DFT results

Na₂NiSe₂ in Cmc2₁, #36 by r²SCAN shifted to the HSE06 gap => theoretical optical absorption onset relative to Eg 0.54 eV, direct optical absorption onset E_onset at 10 μm⁻¹ 2.69 eV, α_dir(589 nm) 0.00 per μm, limiting efficiency of a 0.5-micrometre-thick solar cell based on the direct absorption spectrum 9.6 %
C₁₂H₁₀ClIN₂ in P1̄, #2 by r²SCAN+rVV10 shifted to the HSE06 gap => theoretical optical absorption onset relative to Eg 0.07 eV, direct optical absorption onset E_onset at 10 μm⁻¹ 3.53 eV, α_dir(589 nm) 0.00 per μm, limiting efficiency of a 0.5-micrometre-thick solar cell based on the direct absorption spectrum 10.0 %
SrBi₃O₄I₃ in I4mm, #107 by r²SCAN+rVV10 shifted to the HSE06 gap => theoretical optical absorption onset relative to Eg 1.46 eV, direct optical absorption onset E_onset at 10 μm⁻¹ 2.96 eV, α_dir(589 nm) 0.61 per μm, limiting efficiency of a 0.5-micrometre-thick solar cell based on the direct absorption spectrum 5.9 %
Rb₂BaCdSb₂ in Pmc2₁, #26 by r²SCAN+rVV10 shifted to the HSE06 gap => theoretical optical absorption onset relative to Eg 0.09 eV, direct optical absorption onset E_onset at 10 μm⁻¹ 1.86 eV, α_dir(589 nm) 14 per μm, limiting efficiency of a 0.5-micrometre-thick solar cell based on the direct absorption spectrum 22.1 %
Rb₂BiInTe₄ in I4̄2m, #121 by r²SCAN shifted to the HSE06 gap with spin–orbit coupling => theoretical optical absorption onset relative to Eg 0.72 eV, direct optical absorption onset E_onset at 10 μm⁻¹ 1.48 eV, α_dir(589 nm) 13 per μm, limiting efficiency of a 0.5-micrometre-thick solar cell based on the direct absorption spectrum 10.7 %
VSbF₅ in C2/c, #15 by r²SCAN+U shifted to the HSE06 gap => theoretical optical absorption onset relative to Eg 0.05 eV, direct optical absorption onset E_onset at 10 μm⁻¹ 5.94 eV, α_dir(589 nm) 0.00 per μm, limiting efficiency of a 0.5-micrometre-thick solar cell based on the direct absorption spectrum 15.5 %
RbAg₂PSe₄ in I4̄2m, #121 by r²SCAN+rVV10 shifted to the HSE06 gap => theoretical optical absorption onset relative to Eg 1.17 eV, direct optical absorption onset E_onset at 10 μm⁻¹ 2.89 eV, α_dir(589 nm) 0.027 per μm, limiting efficiency of a 0.5-micrometre-thick solar cell based on the direct absorption spectrum 6.4 %
CsBiGeTe₃ in P2₁/m, #11 by r²SCAN shifted to the HSE06 gap with spin–orbit coupling => theoretical optical absorption onset relative to Eg 0.24 eV, direct optical absorption onset E_onset at 10 μm⁻¹ 1.30 eV, α_dir(589 nm) 30 per μm, limiting efficiency of a 0.5-micrometre-thick solar cell based on the direct absorption spectrum 23.0 %
C₃₂H₂₂CuF₂N₆S₄ in C2/m, #12 by r²SCAN+rVV10 shifted to the HSE06 gap => theoretical optical absorption onset relative to Eg 0.60 eV, direct optical absorption onset E_onset at 10 μm⁻¹ 3.06 eV, α_dir(589 nm) 0.0087 per μm, limiting efficiency of a 0.5-micrometre-thick solar cell based on the direct absorption spectrum 8.6 %
Au₃Sb₂F₁₈ in P2₁/c, #14 by r²SCAN+rVV10 shifted to the HSE06 gap => theoretical optical absorption onset relative to Eg 0.00 eV, direct optical absorption onset E_onset at 10 μm⁻¹ 2.70 eV, α_dir(589 nm) 0.00 per μm, limiting efficiency of a 0.5-micrometre-thick solar cell based on the direct absorption spectrum 4.7 %
Rb₂Ac₂PaSe₆ in C2/m, #12 by r²SCAN+rVV10 shifted to the HSE06 gap => theoretical optical absorption onset relative to Eg 0.03 eV, direct optical absorption onset E_onset at 10 μm⁻¹ 4.48 eV, α_dir(589 nm) 0.00 per μm, limiting efficiency of a 0.5-micrometre-thick solar cell based on the direct absorption spectrum 9.3 %
PbNpBr₆ in C2/m, #12 by r²SCAN+rVV10 shifted to the HSE06 gap => theoretical optical absorption onset relative to Eg 0.26 eV, direct optical absorption onset E_onset at 10 μm⁻¹ 3.37 eV, α_dir(589 nm) 0.00 per μm, limiting efficiency of a 0.5-micrometre-thick solar cell based on the direct absorption spectrum 8.8 %
AgMnAuO4 in Imma by r²SCAN+U shifted to the HSE06 gap => theoretical optical absorption onset relative to Eg 0.14 eV, direct optical absorption onset E_onset at 10 μm⁻¹ 1.79 eV, α_dir(589 nm) 16 per μm, limiting efficiency of a 0.5-micrometre-thick solar cell based on the direct absorption spectrum 29.0 %
K₄La₃PuS₈ in R3̄m, #166 by r²SCAN+rVV10 shifted to the HSE06 gap => theoretical optical absorption onset relative to Eg 0.32 eV, direct optical absorption onset E_onset at 10 μm⁻¹ 4.34 eV, α_dir(589 nm) 0.00 per μm, limiting efficiency of a 0.5-micrometre-thick solar cell based on the direct absorption spectrum 4.0 %
SrNpN₃ in C2/m, #12 by r²SCAN shifted to the HSE06 gap => theoretical optical absorption onset relative to Eg 0.20 eV, direct optical absorption onset E_onset at 10 μm⁻¹ 1.53 eV, α_dir(589 nm) 16 per μm, limiting efficiency of a 0.5-micrometre-thick solar cell based on the direct absorption spectrum 27.8 %
K₂SrUTe₄ in P2/m, #10 by r²SCAN+rVV10 shifted to the HSE06 gap => theoretical optical absorption onset relative to Eg 0.49 eV, direct optical absorption onset E_onset at 10 μm⁻¹ 2.74 eV, α_dir(589 nm) 2.9 per μm, limiting efficiency of a 0.5-micrometre-thick solar cell based on the direct absorption spectrum 15.4 %